Computed values

amorphous In-Ga-Zn oxide (In:Ga:Zn = 4:2:3), O atom (bonded to 3 In and 1 Zn; 3.33 Å from the defect) at interstitial H (charge -1; as a hydroxyl; nearest metals Ga at 2.4 Å, Zn at 2.6 Å, Zn at 2.8 Å, In at 2.9 Å and Ga at 3.0 Å) by DFT-r2SCAN (remark: such values missed their lab check; a learned potential made the glass; metals trap two of the electrons, and in HSE06 such forms are almost never as stable as charge +1) -> C_Q(¹⁷O) -1.94 MHz, electric field gradient asymmetry parameter 0.29
non-crystalline In–Ga–Zn oxide with [In]:[Ga]:[Zn] = 1:1:4, O atom (bonded to 3 In and 1 Zn; 2.74 Å from the defect) at an O vacancy holding one H (charge -1; as H on metal; the missing O was bonded to 1 In and 3 Zn; nearest metals Zn at 1.6 Å, Zn at 1.8 Å, In at 2.0 Å, Zn at 2.1 Å and Zn at 3.5 Å) by LAK on r2SCAN geometries (remark: such values missed their lab check; a learned potential made the glass; it may ionize in a larger cell; metals trap two of the electrons, and in HSE06 such forms are almost never as stable as charge +1) -> C_Q(¹⁷O) 1.90 MHz
amorphous In-Ga-Zn oxide (In:Ga:Zn = 1:3:6), O atom (bonded to 4 Zn; 3.06 Å from the defect) at an O vacancy (charge 0; the missing O was bonded to 1 Ga and 3 Zn; nearest metals Zn at 1.5 Å, Zn at 1.6 Å, Zn at 1.9 Å, Ga at 2.6 Å and Zn at 3.1 Å) by DFT-r2SCAN (remark: such values missed their lab check; a learned potential made the glass; includes a lasting rearrangement of the glass) -> C_Q(¹⁷O) -2.38 MHz, electric field gradient asymmetry parameter 0.27
a-InGaZnO4 model prepared by cooling at 270 K/ps, O atom (bonded to 1 In, 1 Ga and 2 Zn; 2.79 Å from the defect) at interstitial H (charge +1; as a hydroxyl; nearest metals Zn at 2.3 Å, In at 2.5 Å, Zn at 2.8 Å, In at 2.9 Å and Zn at 3.1 Å) by DFT-r2SCAN (remark: such values missed their lab check; a learned potential made the glass) -> C_Q(¹⁷O) 2.36 MHz, electric field gradient asymmetry parameter 0.85
non-crystalline In–Ga–Zn oxide with [In]:[Ga]:[Zn] = 3:2:1, O atom (bonded to 3 In and 1 Zn at 1.94 to 2.23 Å), non-defective cell, melt-quench realization 1 by r2SCAN with semicore states (remark: such values missed their lab check; a learned potential made the glass) -> C_Q(¹⁷O) 3.16 MHz
non-crystalline In–Ga–Zn oxide with [In]:[Ga]:[Zn] = 3:1:1, O atom (bonded to 3 In; 3.34 Å from the defect) at an O vacancy holding two H (charge 0; as two H on metals; the missing O was bonded to 2 In and 2 Zn; nearest metals Zn at 1.9 Å, In at 2.2 Å, Zn at 2.5 Å, In at 2.5 Å and Zn at 3.0 Å) by LAK on r2SCAN geometries (remark: such values missed their lab check; a learned potential made the glass) -> C_Q(¹⁷O) 5.70 MHz
Ga-Zn-O in the amorphous phase (Ga:Zn at. ratio 1:2), O atom (bonded to 3 Zn; 3.23 Å from the defect) at an O vacancy (charge 0; the missing O was bonded to 1 Ga and 2 Zn; nearest metals Ga at 1.5 Å, Zn at 1.6 Å, Zn at 2.0 Å, Ga at 3.1 Å and Zn at 3.6 Å) by LAK on r2SCAN geometries (remark: such values missed their lab check; a learned potential made the glass) -> C_Q(¹⁷O) 3.43 MHz
In-Ga-O in the amorphous phase (In:Ga at. ratio 2:1), O atom (bonded to 2 In and 1 Ga at 1.85 to 2.22 Å), non-defective cell, melt-quench realization 2 by HSE06 on r2SCAN geometries (remark: such values missed their lab check; a learned potential made the glass) -> C_Q(¹⁷O) 6.09 MHz
non-crystalline In–Ga–Zn oxide with [In]:[Ga]:[Zn] = 5:1:6, O atom (bonded to 2 In and 1 Ga at 1.87 to 2.23 Å), non-defective cell, melt-quench realization 4 by LAK on r2SCAN geometries (remark: such values missed their lab check; a learned potential made the glass) -> C_Q(¹⁷O) 4.77 MHz
amorphous In-Ga oxide (In:Ga = 1:1), O atom (bonded to 1 In and 2 Ga; to 2 In and 2 Ga without the defect; 3.39 Å from the defect) at interstitial H (charge +1; as a hydroxyl; nearest metals In at 2.7 Å, In at 2.7 Å, In at 2.7 Å, Ga at 3.0 Å and In at 3.3 Å) by HSE06 on r2SCAN geometries (remark: such values missed their lab check; a learned potential made the glass) -> C_Q(¹⁷O) 5.25 MHz
a-In2O3, O atom (bonded to 4 In; 2.84 Å from the defect) at interstitial H (charge -1; as H on metal; nearest metals In at 1.8 Å, In at 2.0 Å, In at 3.1 Å, In at 3.4 Å and In at 3.4 Å) by HSE06 on r2SCAN geometries (remark: such values missed their lab check; a learned potential made the glass; usually not the lowest form at this charge; includes a lasting rearrangement of the glass) -> C_Q(¹⁷O) -0.88 MHz
non-crystalline In–Ga–Zn oxide with [In]:[Ga]:[Zn] = 1:3:2, O atom (bonded to 1 In, 2 Ga and 1 Zn; 2.93 Å from the defect) at an O vacancy (charge 0; the missing O was bonded to 1 In, 1 Ga and 1 Zn; nearest metals Ga at 1.4 Å, Zn at 1.6 Å, In at 2.4 Å, Ga at 3.1 Å and In at 3.4 Å) by DFT-r2SCAN (remark: such values missed their lab check; a learned potential made the glass) -> C_Q(¹⁷O) 3.11 MHz, electric field gradient asymmetry parameter 0.69
amorphous In-Zn oxide (In:Zn = 5:1), O atom (bonded to 3 In; 3.71 Å from the defect) at interstitial H (charge -1; as a hydroxyl; nearest metals In at 2.4 Å, In at 2.6 Å, In at 2.6 Å, In at 2.9 Å and In at 3.0 Å) by DFT-r2SCAN (remark: such values missed their lab check; a learned potential made the glass; it may ionize in a larger cell; metals trap two of the electrons, and in HSE06 such forms are almost never as stable as charge +1; includes a lasting rearrangement of the glass) -> C_Q(¹⁷O) 5.48 MHz, electric field gradient asymmetry parameter 0.15
non-crystalline In–Ga–Zn oxide with [In]:[Ga]:[Zn] = 2:3:1, O atom (bonded to 2 Ga and 1 Zn; 2.38 Å from the defect) at an O vacancy holding two H (charge +2; as one H on metal and a hydroxyl; the missing O was bonded to 1 In and 2 Ga; nearest metals Ga at 2.0 Å, In at 2.0 Å, Ga at 2.5 Å, Zn at 3.5 Å and Ga at 3.5 Å) by HSE06 on r2SCAN geometries (remark: such values missed their lab check; a learned potential made the glass) -> C_Q(¹⁷O) 5.55 MHz
non-crystalline In–Ga–Zn oxide with [In]:[Ga]:[Zn] = 5:1:3, O atom (bonded to 2 In, 1 Ga and 1 Zn at 1.98 to 2.18 Å), non-defective cell, melt-quench realization 3 by HSE06 on r2SCAN geometries (remark: such values missed their lab check; a learned potential made the glass) -> C_Q(¹⁷O) 1.73 MHz
a-Ga2O3, O atom (bonded to 3 Ga; 3.24 Å from the defect) at an O vacancy (charge 0; the missing O was bonded to 3 Ga; nearest metals Ga at 1.4 Å, Ga at 1.5 Å, Ga at 2.3 Å, Ga at 3.2 Å and Ga at 3.6 Å) by LAK on r2SCAN geometries (remark: such values missed their lab check; a learned potential made the glass) -> C_Q(¹⁷O) 5.23 MHz